Formula, Symmetry, Theory, K_0 [GPa]
InTi₃N₂, P6₃/mmc, r2SCAN, 179
AgCuIn₂S₄, R3m, r2SCAN, 76
cobalt(IV) oxide (CoO₂), Pnma, r2SCAN, 157
Zn₂GaGeI₃, Pmm2, r2SCAN, 23
CaAlZr₆N₈, P3m1, PBEsol, 228
MnFeNi₆, P4/mmm, r2SCAN, 201
NaLi₂In₃Se₃S₃, P31m, r2SCAN, 48
ThPbSb, P4/nmm, r2SCAN+rVV10, 73
Mg₂HgCdZn₂As₄, I4₁cd, r2SCAN, 52
tetragonal potassium trifluorocuprate(II), I4/mcm, r2SCAN, 63
HfZrAl₆, I4mm, PBEsol, 110
Cs₅SnP₃, P2₁/c, r2SCAN+rVV10, 19
Bi₂In₂Se₅, P3̄m1, r2SCAN+rVV10, 40
In2Al3Sb5, Cmc21, r2SCAN+rVV10, 53
Ag₂NiO₃, C2/m, r2SCAN+U, 138
ScAl₁₃N₁₄, P3, r2SCAN, 204
Zr₃TiNb₂N, Fd3̄m, r2SCAN, 139
Cu6Cd3Sb4Se12, R3, r2SCAN, 50
Mg₄NiSb, Cmce, r2SCAN, 54
LiAl₃B₈, P6/mmm, r2SCAN, 187
Fe5IrB2, Amm2, r2SCAN, 217
Co₂NiGe₆, P3̄m1, r2SCAN, 134
Er₅Si₃, P6₃/mcm, r2SCAN+rVV10, 83
NaAsSe2, Cc, r2SCAN+rVV10, 20
Co₂MnGe, Fm3̄m, r2SCAN, 212
NaGaSb₄, Pnma, r2SCAN+rVV10, 27
In₃W₅O₁₅, P4/mbm, r2SCAN, 214
WRe2N, P-6m2, PBEsol, 400
Ni₃H₂Se, I4/mmm, PBEsol, 62
LaLu₂ScTe₆, Cmc2₁, r2SCAN, 37
Tl₂Pb₃O₄, C2/c, r2SCAN, 16
BaPt₃O₄, Pm3̄n, r2SCAN, 184